First-principles data

Ni4LiO5 [#12] by r2SCAN+U → net magnetization 0.10 μB/atom